sapphire (aluminium oxide), C–Ga defect pair (C_Al–Ga_Al), q = +3, S = 1, approximate C1 symmetry | PBEsol on HSE06 geometries | net spin on all the Al atoms: -0.02 electrons | net spin on all the C atoms: 0.00 electrons | net spin on all the Ga atoms: 0.00 electrons | net spin on all the O atoms: 2.02 electrons
wurtzite aluminium nitride (P6₃mc), B–Y defect pair (B_Al–Y_Al), Q = -1, S = 1/2, point group ~Cs | r2SCAN on HSE06 geometries | net spin on all the Al atoms: 0.27 electrons | net spin on all the B atoms: 0.43 electrons | net spin on all the N atoms: 0.28 electrons | net spin on all the Y atoms: 0.03 electrons